DFT results

crystal	symmetry	case	theory	result
M'-TaGdO4	-	Co atom occupying a Ta lattice site, 1 out of 4	PBEsol	ΔE_sub 9.1 eV
AgHf	P4/nmm	-	r2SCAN	density of states N(E) averaged over approximately E_F ± 0.2 eV 0.517 states/eV per atom; Fermi velocity averaged over the Fermi surface 4.831 10⁵ m/s
M-type TaYO4	-	La atom occupying a Ta lattice site, 1 out of 8	SCAN	net spin magnetic moment per cell 2 μ_B; largest local spin magnetic moment μ_spin 0.521 μ_B
Ta4CN3	P-6m2	(11-20)-oriented surface, d_slab = 7.4 Å	r2SCAN	computed bandgap energy 0.0 eV
ordered In0.5Al0.5Se	Cc	(010)-oriented surface, d_slab = 8.7 Å	HISS	computed bandgap energy 2.8 eV
PuNi2Si2	I4/mmm	-	r2SCAN	density of states N(E) averaged over approximately E_F ± 0.4 eV 1.026 states/eV per atom; spin polarization near E_F 0.04 %; largest local spin magnetic moment μ_spin 4.778 μ_B
Ca14Mg4SN11	P1	-	r2SCAN+D3(BJ)	largest local spin magnetic moment μ_spin 0.050 μ_B
Al2GaInP4	Pmm2	Ru atom occupying a Ga lattice site, 1 out of 4	r2SCAN+rVV10	net spin magnetic moment per cell 1 μ_B; largest local spin magnetic moment μ_spin 0.426 μ_B